Computed values

Within r²SCAN, RuAl in Pm-3m (in tension along [221], other stresses relaxed) (remark: run without spin, though a magnetic state lies lower at the highest stress) is found to have a separation of the ruthenium–aluminum neighbours most extended by the load at 0% applied tensile strain of 2.582 Å, a separation of the ruthenium–aluminum neighbours most extended by the load at 1% applied tensile strain of 2.604 Å, a separation of the ruthenium–aluminum neighbours most extended by the load at 2.5% applied tensile strain of 2.639 Å, a separation of the ruthenium–aluminum neighbours most extended by the load at 5% applied tensile strain of 2.698 Å, a separation of the ruthenium–aluminum neighbours most extended by the load at 7.5% applied tensile strain of 2.759 Å and a separation of the ruthenium–aluminum neighbours most extended by the load at 10% applied tensile strain of 2.822 Å.